{"formula": "monoclinic GaAlSbP", "sg": "Cm, no. 8", "xc": "DFT (PBEsol)", "computed band gap [eV]": 0.4}
{"formula": "sinoite (Si2N2O)", "case": "(010) facet, slab thickness = 8.3 Å", "xc": "PBEsol+D3(BJ)", "ionization potential [eV]": 6.6}
{"formula": "(111) Ge surface", "case": "16.4 Å film with H-terminated surfaces", "xc": "SevenNet-l3i5 (machine-learned potential)", "surface energy relative to the bulk and H2 molecules [J/m²]": 0.347}
{"formula": "(11-20) trigonal GeSi5 surface", "sg": "P3m1, no. 156", "case": "3.9 Å film with H-terminated surfaces", "xc": "DFT (PBE)", "ionization potential [eV]": 5.1}
{"formula": "monoclinic Sc5InN6", "sg": "C2/m, no. 12", "xc": "DFT (PBEsol)", "formation energy [eV/atom]": -1.7}
{"formula": "(010) monoclinic GaAlN2 surface", "sg": "Cm, no. 8", "case": "slab thickness = 6.3 Å", "xc": "PBE+D3", "electron affinity [eV]": 3.5}
{"formula": "HfTiSi4", "sg": "F222", "case": "(110) surface, 6.3 Å film", "xc": "DFT (PBEsol)", "surface energy [J/m2]": 2.4}
{"formula": "Ti2N2FBr", "sg": "Pmm2", "xc": "PBE+D3(BJ)", "lattice constant a [Å]": 3.186, "lattice constant b [Å]": 3.939, "lattice constant c [Å]": 7.086, "density [g/cm³]": 4.158, "mean distance to the nearest neighbour [Å]": 2.103, "mean spacing of the layers [Å]": 7.087}